{"compound": "Pb2ZrTiO6", "space_group": "Pmm2", "system": "-4.5% uniaxial strain along [010], other dimensions held", "method": "PBEsol0", "computed minimum direct band gap [eV]": 4.152}
{"compound": "AlGa₅P₆", "space_group": "Cm", "system": "(001) plane strained biaxially by +3%", "method": "PBEsol", "computed minimum direct band gap [eV]": 1.071}
{"compound": "Hf4N4Cl3Br", "system": "sheet", "method": "PBE", "computed minimum direct band gap [eV]": 2.164}
{"compound": "Janus SnSSe", "space_group": "P3m1", "system": "at 1.5 GPa", "method": "GW (G0W0@LDA)", "computed minimum direct band gap [eV]": 1.729}